Calculated properties

AlN(0001) with H background coverage around the reaction site, reaction NH2* + H* → NH* + H2(g) (elimination from an adsorbed fragment; the group's H leaves with the other site's H) at two neighbouring top atoms (Al-NH2 and Al-H), H-covered to 0.75 monolayer, 1.00 nm² periodic surface cell; transition-state theory on r2SCAN+rVV10 (remark: not checked against measurements; the surface rearranged as it relaxed); log10 of the rate constant of crossing the barrier in s⁻¹ (1100 °C): 8.3; log10 of the rate constant of crossing the barrier in s⁻¹ (1350 °C): 9.1; log10 of the rate constant of crossing the barrier in s⁻¹ (1600 °C): 9.6
hydrogen-passivated silicon (001) surface with 2×1 periodicity, reaction Si3H8(g) + H* → SiH3* + Si2H6(g) (exchange with a surface group; the molecule's Si atom gives one of its own H atoms to the leaving group, and takes the surface's) at a surface Ge atom next to Si, A = 2.36 nm² per surface cell; transition-state theory on ωB97M-V//r2SCAN+rVV10 with a CCSD(T) cluster correction (remark: not checked against measurements); log10 of the rate constant of crossing the barrier in s⁻¹ (from the adsorbed state, 800 °C): 3.8; log10 of the rate constant of crossing the barrier in s⁻¹ (from the adsorbed state, 1000 °C): 5.2
α-cristobalite SiO2(101) with 4.9 Q3 silanols (single Si-OH) per nm², reaction O-MoOCl3* + H2O → O-MoOCl2(OH)* + HCl (co-reactant's ligand exchange; following O-H* + MoOCl4 → O-MoOCl3* + HCl; the grafted Mo is bonded to one O of the surface), A = 1.63 nm² per surface cell; transition-state theory on ωB97M-V//r2SCAN+rVV10 (remark: r2SCAN+rVV10 missed its lab check on barriers; the products lie above the transition state); log10 of the rate constant of crossing the barrier in s⁻¹ (from the adsorbed state, 300 °C): 6.6; log10 of the rate constant of crossing the barrier in s⁻¹ (from the adsorbed state, 400 °C): 7.4
hydroxyl-covered α-Al2O3(0001) surface bearing 15.3 bridging OH groups nm⁻², reaction O-H* + Si2Cl6 → O-Si(SiCl3)Cl2* + HCl (first ligand exchange; SiCl3 = trichlorosilyl), A = 1.37 nm² per surface cell; transition-state theory on HSE06-D3(BJ)//r2SCAN+rVV10 (remark: r2SCAN+rVV10 missed its lab check on barriers; a more strongly bound state lies off this path); log10 of the rate constant of crossing the barrier in s⁻¹ (from the adsorbed state, 100 °C): 1.9; log10 of the rate constant of crossing the barrier in s⁻¹ (from the adsorbed state, 200 °C): 4.1; log10 of the rate constant of crossing the barrier in s⁻¹ (from the adsorbed state, 300 °C): 5.5; log10 of the rate constant of crossing the barrier in s⁻¹ (from the adsorbed state, 400 °C): 6.5